Computed values

Q: What does isotropic Eliashberg theory in PBEsol, with spin-orbit coupling give for B1 tantalum monocarbide?
A: The superconducting temperature by isotropic Eliashberg theory, with spin-orbit coupling is 7.9 K.

Task: estimate the isotropic Eliashberg theory in PBEsol, with spin-orbit coupling result for CsCl-type LiTl.
Answer: superconducting temperature by isotropic Eliashberg theory, with spin-orbit coupling 1.7 K

Q: What does isotropic Eliashberg theory in PBEsol, with spin-orbit coupling give for BaHg (Pm-3m)?
A: The superconducting temperature by isotropic Eliashberg theory, with spin-orbit coupling is 0.2 K.

Q: What does isotropic Eliashberg theory in PBEsol, with spin-orbit coupling give for InPb (R-3m)?
A: The superconducting temperature by isotropic Eliashberg theory, with spin-orbit coupling is 5.3 K.